We ran N12 on monoclinic CsPdBr₃(110) surface in C2/c, monoclinic (thickness t = 6.3 Å) and found that its computed electronic band gap is 1.02 eV.

We ran HSE on orthorhombic Au₂SnBi(100) surface in Pmmn, orthorhombic (thickness t = 4.4 Å) and found that its D(E) averaged from about 0.2 eV below to about 0.2 eV above E_F is 0.355 states/eV per atom.

We ran DFT-LDA on the (010) surface of Ga2Al3As3Sb2 in Imm2 (8.3 Å film) (remark: doubtful: it includes the strain energy of another functional's geometry) and found that its γ_surf is 0.76 J/m2.

We ran HSE on tetragonal MgCu₂SiS₄(100) surface in I4̄2m, tetragonal (thickness t = 8.1 Å) and found that its γ_surf is 1.00 J/m2.

When lead incorporated on the bismuth sublattice (site 1 of 2) in rhombohedral MgBiO₃ in R3, rhombohedral (25% Pb-doped) is calculated with rev-vdW-DF2, the net μ_spin per cell is 0.965 μB and the maximum local spin moment is 0.154 μB.

We ran r²SCAN on monoclinic Ba₃Zn₂Ge₄ in C2/m, monoclinic and found that its formation energy is -0.62 eV atom⁻¹.

When hexagonal Ba₄CaAl₅Sn in P6̄m2, hexagonal is calculated with r²SCAN+SOC, the D(E) averaged from about 0.4 eV below to about 0.4 eV above E_F is 0.341 states/eV per atom.

We ran r²SCAN on monoclinic Pb₂CoTeO₆ in C2/m, monoclinic and found that its a is 9.716 angstrom, its unit-cell edge length b is 5.672 angstrom and its lattice constant c is 5.777 angstrom.

When a neutral aluminum-site vacancy (site 5 of 5) in rhombohedral Pt₂Cu₄Al₉ in R3, rhombohedral (simulation box of 30 atoms) is calculated with HSE, the D(E) averaged from about 0.4 eV below to about 0.4 eV above E_F is 0.164 states/eV per atom.

We ran r²SCAN+D3(BJ)-ATM on tetragonal LaPd₄Sn₂(101) surface in I4/mcm, tetragonal (thickness t = 14.6 Å) and found that its γ_surf is 1.40 J/m2.

When trigonal Co₂Ni₂Cu in P3̄m1, trigonal is calculated with GGA-PBEsol, the a is 2.464 angstrom, the lattice constant c is 10.03 angstrom, the ρ is 9.410 g/cm³, the ⟨d_NN⟩ is 2.432 angstrom and the separation of the closest pair of atoms is 2.405 angstrom.

We ran PET-OMat-S (machine-learned potential) on monoclinic SrMgZnCuSi₂ in C2/m, monoclinic and found that its atomic volume is 19.3 Å^3/atom.

When the (100) surface of CaRhAsF in P4/nmm (10.0 Å film) is calculated with r²SCAN, the WF is 3.70 eV.

When a neutral S vacancy (next to 3 Cd and 1 Mg) in Mg3Cd3S4Te2 in Pm (24-atom cell) is calculated with optB88-vdW, the computed widest gap in the density of states around E_F is 0.725 eV and the computed HOMO-LUMO gap is 0.725 eV.

We ran r²SCAN on tetragonal MnCoNi₂(100) surface in I4/mmm, tetragonal (thickness t = 6.9 Å) and found that its D(E) averaged from about 0.2 eV below to about 0.2 eV above E_F is 0.801 states/eV per atom, its electron spin polarization in an energy window around E_F is -50.73 % and its maximum local spin moment is 3.959 μB.

We ran r²SCAN on monoclinic PbSnSTe in P2₁/m, monoclinic (remark: doubtful) and found that its average electron effective mass is 0.18 m₀.